Calculations on a neutral O vacancy (site 3 of 4) in LiNiP2O7 (C2) (33-atom cell) with r²SCAN yield a largest shift of a host atom of 0.925 Å.
With PBE, we obtain for a neutral Cu interstitial in SnGe4Si (P3m1) (54-atom cell) a largest shift of a host atom of 0.082 Å.
Calculations on Geᵢ⁰ in tetragonal PtTiGe (#119) (24-atom supercell, +0.8% in-plane biaxial strain, (001)-oriented in the ordered crystal's frame) with PBEsol yield a largest shift of a host atom of 2.274 Å.
With r²SCAN, we obtain for Fᵢ⁰ in cubic aluminum fluoride (AlF₃) (#221) (32-atom host supercell) a largest shift of a host atom of 0.029 Å.
With r²SCAN, we obtain for Hᵢ⁰ in rhombohedral ordered Mg₀.₅Hg₀.₅Se₀.₅Te₀.₅ (#160) (28-atom host supercell) a largest shift of a host atom of 0.565 Å.
Calculations on Cᵢ⁰ in rhombohedral antimony (#166) (32-atom host supercell) with PBEsol yield a largest shift of a host atom of 0.733 Å.
With rev-vdW-DF2, we obtain for a neutral Mg vacancy (site 3 of 3) in MgPbO2 (P4mm) (24-atom cell) (remark: doubtful) a largest shift of a host atom of 1.542 Å.
With PBE, we obtain for Seᵢ⁰ in trigonal ordered ZnSe₀.₅Te₀.₅ (#156) (36-atom host supercell) a largest shift of a host atom of 1.230 Å.
Calculations on Snᵢ⁰ in tetragonal ordered MgSn₀.₅Si₀.₅N₂ (#82) (32-atom host supercell) with PBEsol yield a largest shift of a host atom of 1.658 Å.
With r²SCAN, we obtain for Hᵢ⁰ in rhombohedral GaAl₂ScO₆ (#146) (40-atom host supercell) a largest shift of a host atom of 0.370 Å.
Calculations on Bᵢ⁰ in tetragonal MnCsSb (#129) (24-atom host supercell) with PBEsol yield a largest shift of a host atom of 0.460 Å.
Calculations on a neutral Hf interstitial in Hf3ZrO8 (P-42m) (24-atom cell) with PBE yield a largest shift of a host atom of 2.517 Å.
With PBEsol, we obtain for a neutral Sc interstitial in SrSc2ZrO6 (Pmc21) (40-atom cell) a largest shift of a host atom of 0.817 Å.
Calculations on Znᵢ⁰ in rhombohedral ordered Mg₀.₅Zn₀.₅Se (#160) (28-atom host supercell) with PBEsol yield a largest shift of a host atom of 0.277 Å.
Calculations on Inᵢ⁰ in monoclinic ordered In₀.₁₂₅Ga₀.₇₅Al₀.₁₂₅N (#6) (32-atom host supercell) with PBEsol yield a largest shift of a host atom of 1.383 Å.
Calculations on Nbᵢ⁰ in orthorhombic MoW₂NbSe₈ (#25) (24-atom host supercell) with PBE+D3(BJ) yield a largest shift of a host atom of 0.223 Å.
Calculations on a neutral Mg interstitial in Mg2HgZn2Te5 (Cm) (30-atom cell) with PBE yield a largest shift of a host atom of 1.949 Å.
Calculations on Hᵢ⁰ in polar orthorhombic zirconia (24-atom host supercell) with PBEsol yield a largest shift of a host atom of 0.139 Å.
With PBEsol, we obtain for Hᵢ⁰ in shandite In₂Co₃S₂ (28-atom host supercell) a largest shift of a host atom of 0.205 Å.
Calculations on Alᵢ⁰ in monoclinic W₂AlLiO₈ (#3) (24-atom host supercell) with PBE yield a largest shift of a host atom of 2.217 Å.
Calculations on Zrᵢ⁰ in tetragonal ZrGeSb (#129) (24-atom host supercell) with PBEsol yield a largest shift of a host atom of 0.447 Å.
Calculations on Liᵢ⁰ in cubic ordered Mg₀.₅Zn₀.₅Al₂O₄ (#216) (28-atom host supercell) with PBEsol yield a largest shift of a host atom of 0.314 Å.
Calculations on Bᵢ⁰ in cubic VCrSr₂O₆ (#225) (40-atom host supercell) with PBE yield a largest shift of a host atom of 0.746 Å.
Calculations on Oᵢ⁰ in θ-alumina (30-atom host supercell) with PBEsol yield a largest shift of a host atom of 0.329 Å.
With PBE, we obtain for Hᵢ⁰ in rocksalt thallium bromide (#225) (32-atom host supercell) a largest shift of a host atom of 0.082 Å.
Calculations on a neutral F interstitial in SiC (Cmmm) (28-atom cell) with PBE+D3(BJ) yield a largest shift of a host atom of 0.393 Å.
With PBE+D3(BJ), we obtain for Taᵢ⁰ in trigonal MoTaS₃Te (#156) (24-atom host supercell) (remark: doubtful: the result may have an error that comes from the set-up or the analysis) a largest shift of a host atom of 3.065 Å.
With PBE, we obtain for Oᵢ⁰ in trigonal TiSi₂TaC₄ (#156) (32-atom host supercell) a largest shift of a host atom of 0.097 Å.
With PBEsol, we obtain for a neutral H interstitial in BaSb2O6 (P-31m) (27-atom cell) a largest shift of a host atom of 0.320 Å.
Calculations on a neutral Hf interstitial in HfZrO4 (P-4m2) (24-atom cell) with PBEsol yield a largest shift of a host atom of 2.420 Å.
With PBEsol, we obtain for a neutral N interstitial in Al3NO3 (R-3m) (28-atom cell) a largest shift of a host atom of 0.563 Å.
With PBEsol, we obtain for a neutral Zn interstitial in Mg2Zn3S5 (Cm) (30-atom cell) a largest shift of a host atom of 0.136 Å.